We ran DFT-r2SCAN on DyGa2Te2 (P-3m1, No. 164) and found that its density is 5.97 g/cm³, its energy above competing phases is 105 meV/atom and its states at Fermi level is 0.30 per eV per atom.

We ran DFT-r2SCAN on CaNi4Ga2 (P42/mnm, No. 136) and found that its density is 7.01 g/cm³, its energy above competing phases is 54 meV/atom, its cohesive energy is 4.11 eV/atom and its states at Fermi level is 0.58 per eV per atom.

We ran DFT-r2SCAN on fluorite-type mercuric fluoride and found that its density is 9.28 g/cm³, its energy above competing phases is -220 meV/atom and its cohesive energy is 2.35 eV/atom. As measured, it has a cohesive energy of 2.25 eV per atom (heats of formation).

We ran DFT-PBE on Sr2Y2Cu13 (R-3m, No. 166) and found that its density is 5.71 g/cm³, its cohesive energy is 3.49 eV/atom and its states at Fermi level is 0.60 per eV per atom.

We ran r2SCAN+rVV10 on Nb2SiTe2 (R3m, No. 160) and found that its density is 6.93 g/cm³, its energy above competing phases is 244 meV/atom, its cohesive energy is 5.09 eV/atom and its states at Fermi level is 0.55 per eV per atom.

We ran r2SCAN+U on cubic strontium manganite and found that its density is 5.78 g/cm³ and its energy above competing phases is 40 meV/atom.

When KAgF2 (R-3m) is calculated with DFT-r2SCAN, the density is 4.64 g/cm³ and the cohesive energy is 3.39 eV/atom.

When DyFeSi (P4/nmm) is calculated with DFT-PBEsol, the density is 8.03 g/cm³ and the states at Fermi level is 0.97 per eV per atom.

When Sr2Ir3Ga (R-3m, No. 166) is calculated with DFT-r2SCAN, the density is 11.89 g/cm³, the cohesive energy is 5.04 eV/atom and the states at Fermi level is 0.59 per eV per atom.

When B31 rhodium germanide is calculated with DFT-r2SCAN, the density is 9.66 g/cm³, the energy above competing phases is -59 meV/atom, the cohesive energy is 5.21 eV/atom and the states at Fermi level is 0.47 per eV per atom. In experiments on RhGe (Pnma), the density is 9.7 g/cm³ (calculated from X-ray cell).

When LiCaPt2Al2 (P-3m1, No. 164) is calculated with r2SCAN+rVV10, the density is 7.59 g/cm³, the cohesive energy is 4.84 eV/atom and the states at Fermi level is 0.354 per eV per atom.

When Sc2RuTl (P4/mmm) is calculated with r2SCAN+rVV10, the density is 8.46 g/cm³, the energy above competing phases is -94 meV/atom, the cohesive energy is 4.93 eV/atom and the states at Fermi level is 0.33 per eV per atom.

We ran DFT-r2SCAN on orthorhombic SrSnO3 (Pnma) and found that its density is 6.37 g/cm³, its energy above competing phases is -39 meV/atom and its cohesive energy is 5.20 eV/atom. As measured, it has a density of 6.434 g/cm³ (perovskite, from unit-cell volume).

We ran r2SCAN+rVV10 on c-Zr3N4 (I-43d) and found that its density is 7.10 g/cm³, its energy above competing phases is 41 meV/atom and its cohesive energy is 7.14 eV/atom. In experiments on it, the density is 7.15 g/cm³ (cubic (c-Zr3N4)).

When CaThTe3 (C2/m) is calculated with DFT-r2SCAN, the density is 5.57 g/cm³, the energy above competing phases is 23 meV/atom and the cohesive energy is 4.56 eV/atom.

When Y3Te4F (C2/m) is calculated with r2SCAN+rVV10, the density is 4.91 g/cm³ and the cohesive energy is 5.06 eV/atom.

When SrCaZnF6 (Cmcm, No. 63) is calculated with DFT-r2SCAN, the density is 4.03 g/cm³, the energy above competing phases is 48 meV/atom and the cohesive energy is 4.82 eV/atom.

When Zr3Tl2N2 (P63mc, No. 186) is calculated with r2SCAN+rVV10, the density is 9.90 g/cm³, the energy above competing phases is 118 meV/atom, the cohesive energy is 5.73 eV/atom and the states at Fermi level is 0.50 per eV per atom.

We ran DFT-r2SCAN on HoOsIrP2 (P4/nmm, No. 129) and found that its density is 12.71 g/cm³, its energy above competing phases is 29 meV/atom and its states at Fermi level is 0.27 per eV per atom.

We ran DFT-r2SCAN on hafnium disilicide (HfSi2) (Cmmm, No. 65) and found that its density is 7.90 g/cm³, its cohesive energy is 5.69 eV/atom and its states at Fermi level is 0.265 per eV per atom. When HfSi2 (C49, Cmcm) is measured, the density is 8030 kg/m³.

When BaPdGa (P213, No. 198) is calculated with DFT-r2SCAN, the density is 6.36 g/cm³, the energy above competing phases is -33 meV/atom, the cohesive energy is 3.70 eV/atom and the states at Fermi level is 0.64 per eV per atom.

We ran DFT-r2SCAN on SiO(SO4) (C2/c, No. 15) and found that its density is 3.30 g/cm³ and its cohesive energy is 5.00 eV/atom.

We ran DFT-r2SCAN on YBi3(AsO4)4 (P-4m2, No. 115) and found that its density is 6.31 g/cm³, its energy above competing phases is 17 meV/atom and its cohesive energy is 4.54 eV/atom.

When Sr4PCl5 (Immm, No. 71) is calculated with r2SCAN+rVV10, the density is 3.11 g/cm³, the energy above competing phases is 23 meV/atom and the cohesive energy is 4.32 eV/atom.

When Ti2W2Al2C5 (P-6m2, No. 187) is calculated with DFT-PBEsol, the density is 8.13 g/cm³ and the states at Fermi level is 0.13 per eV per atom.

We ran DFT-r2SCAN on Er4Cu(PO3)(C2O4)2(HPO3)3·8H2O (P1, No. 1) and found that its density is 3.76 g/cm³ and its energy above competing phases is 136 meV/atom.

We ran DFT-r2SCAN on Ag4O(SeO4) (I-4) and found that its density is 6.15 g/cm³, its energy above competing phases is 39 meV/atom and its cohesive energy is 3.19 eV/atom.

When LaRh2P2 (P4/nmm) is calculated with DFT-r2SCAN, the density is 7.96 g/cm³, the energy above competing phases is 2 meV/atom, the cohesive energy is 5.55 eV/atom and the states at Fermi level is 0.50 per eV per atom.

We ran DFT-r2SCAN on SiNF (Pca21, No. 29) and found that its density is 2.82 g/cm³ and its cohesive energy is 5.63 eV/atom.

We ran r2SCAN+rVV10 on strontium chromate (SrCrO4) (P21/m, No. 11) and found that its density is 3.95 g/cm³, its energy above competing phases is 52 meV/atom and its cohesive energy is 5.39 eV/atom. In the lab, SrCrO4 (monoclinic, P21/c) shows a density of 3.895 g/cm³ (288 K).

When AcPt2Ga3 (Cmcm, No. 63) is calculated with DFT-r2SCAN, the density is 11.75 g/cm³, the energy above competing phases is 107 meV/atom, the cohesive energy is 4.74 eV/atom and the states at Fermi level is 0.31 per eV per atom.

We ran DFT-r2SCAN on La2PtGe (R-3m, No. 166) and found that its density is 7.85 g/cm³, its energy above competing phases is 137 meV/atom, its cohesive energy is 5.35 eV/atom and its states at Fermi level is 0.19 per eV per atom.